Calculated properties

Within r2SCAN+rVV10, the reaction In(CH3)3(g) → In(CH3)2* + CH3* (dissociative adsorption; In(CH3)2 goes to the P atom and CH3 to the Ga atom) at two bonded surface atoms (bare Ga and bare P) on clean GaP(110) surface (computational cell spanning 1.25 nm^2) (remark: this method missed its lab check on barriers; a lower path may exist; no saddle was found) is found to have an E_act, referenced to the start of the path of 0.00 eV. gaseous PCl2(OtBu) (name: (tert-butoxy)dichlorophosphine) was studied in binary-encounter-Bethe (BEB) theory on Hartree-Fock orbitals with an ωB97M-V threshold (remark: this method missed its lab check), where its total electron-impact ionization cross section at the peak equals 20.2 Å².